First-principles data

SnPtO₄ (I4₁md), N_O defect (next to 1 Pt and 2 Sn), 1 of 16 replaced by HISS => calculated widest gap near the Fermi level 3.668 eV, calculated gap between filled and empty levels 3.668 eV, net spin moment of the cell 1 μB, largest spin moment on one atom 0.733 μB
Mo₂S₂SeTe (P3m1), Bi_Se defect, 1 of 4 replaced by r2SCAN+D3(BJ) => calculated widest gap near the Fermi level 0.466 eV, calculated gap between filled and empty levels 0.000 eV
Cd2SnSe4 (I-42m), Au substituting for Cd, 1 in 10 by r2SCAN+D3(BJ) => calculated widest gap near the Fermi level 0.855 eV, calculated gap between filled and empty levels 0.251 eV
NaBa4B3N6 (Im-3m), P substituting for N, 1 in 12 by optB86b-vdW => calculated widest gap near the Fermi level 2.072 eV, calculated gap between filled and empty levels 2.072 eV
HgZnS₂ (R3m) by evGW0@r2SCAN => calculated widest gap near the Fermi level 1.040 eV, calculated gap between filled and empty levels 1.040 eV
Ge₃S₂Se (P2₁/m), Cl_S defect (site 2 of 2), 1 of 8 replaced by DFT-HSE06 => calculated widest gap near the Fermi level 0.594 eV, calculated gap between filled and empty levels 0.000 eV
PbZnSeTe, Tl_Pb defect in a sheet, 1 of 9 replaced by HISS => calculated widest gap near the Fermi level 1.337 eV, largest spin moment on one atom 0.160 μB
In₄Se₃S (Pm), Inᵢ[0] defect, supercell of 32 atoms by HSE06+D3(BJ) => calculated widest gap near the Fermi level 1.006 eV, calculated gap between filled and empty levels 0.000 eV